In<sub>4</sub>Pt<sub>2</sub>Y<sub>5</sub> (space group Pbam), neutral missing Pt atom (v<sub>Pt</sub>) by r²SCAN -> net magnetic moment of the vacancy supercell relative to the pristine supercell 0.00 μ_B
V<sub>2</sub>InO<sub>5</sub> (space group Cmcm), neutral missing O atom (Va<sub>O</sub>) by r²SCAN -> net magnetic moment of the vacancy supercell relative to the pristine supercell 0.00 μ_B
alpha-tungsten monoboride (space group I4<sub>1</sub>/amd), neutral missing W atom (v<sub>W</sub>) by r²SCAN -> net magnetic moment of the vacancy supercell relative to the pristine supercell 0.00 μ_B
MnMg<sub>2</sub>N<sub>2</sub> (space group C2/m), neutral missing Mg atom (v<sub>Mg</sub>) by r2SCAN+rVV10 -> net magnetic moment of the vacancy supercell relative to the pristine supercell 0.00 μ_B
SrLa3Al2Ir2O12 (space group P1), neutral O vacancy by r²SCAN -> net magnetic moment of the vacancy supercell relative to the pristine supercell -0.21 μ_B
Ir<sub>2</sub>K<sub>6</sub>O<sub>9</sub> (space group P2<sub>1</sub>/c), neutral missing O atom (v<sub>O</sub>) by r²SCAN -> net magnetic moment of the vacancy supercell relative to the pristine supercell 0.00 μ_B
CdPt<sub>2</sub>HfAs<sub>2</sub> (space group I-42d), neutral missing Cd atom (v<sub>Cd</sub>) by r²SCAN -> net magnetic moment of the vacancy supercell relative to the pristine supercell 0.00 μ_B
Pt<sub>12</sub>Sc<sub>4</sub>B (space group Im-3m), neutral missing Sc atom (v<sub>Sc</sub>) by r²SCAN -> net magnetic moment of the vacancy supercell relative to the pristine supercell 0.00 μ_B
Al<sub>12</sub>Ir<sub>13</sub>Si<sub>16</sub> (space group Pm-3m), neutral missing Ir atom (v<sub>Ir</sub>) by GGA-PBEsol -> net magnetic moment of the vacancy supercell relative to the pristine supercell 0.00 μ_B
NaSr3AlAs2Se2 (space group P2/m), neutral Se vacancy by r2SCAN+rVV10 -> net magnetic moment of the vacancy supercell relative to the pristine supercell 0.00 μ_B
Ir<sub>6</sub>Ag<sub>4</sub>O<sub>19</sub> (space group Imm2), neutral missing O atom (v<sub>O</sub>) by r²SCAN -> net magnetic moment of the vacancy supercell relative to the pristine supercell 1.43 μ_B
InGeTe (space group R-3m), neutral missing In atom (v<sub>In</sub>) by r2SCAN+rVV10 -> net magnetic moment of the vacancy supercell relative to the pristine supercell 0.00 μ_B
orthorhombic LiPr4AgO8 (lithium praseodymium silver oxide) (space group Cmmm, orthorhombic), neutral oxygen vacancy defect (Vac_{O}) by r²SCAN (remark: 4f moments left out) -> net magnetic moment of the vacancy supercell relative to the pristine supercell 0.00 μ_B
PtCaSiO<sub>5</sub> (space group P-1), neutral missing O atom (v<sub>O</sub>) by r²SCAN -> net magnetic moment of the vacancy supercell relative to the pristine supercell 0.00 μ_B
AlSr<sub>3</sub>LiSb<sub>2</sub>Se<sub>2</sub> (space group P2/m), neutral missing Se atom (v<sub>Se</sub>) by r²SCAN -> net magnetic moment of the vacancy supercell relative to the pristine supercell 0.00 μ_B
KB<sub>4</sub>CN<sub>3</sub> (space group Pmm2), neutral missing N atom (v<sub>N</sub>) by r²SCAN -> net magnetic moment of the vacancy supercell relative to the pristine supercell 1 μ_B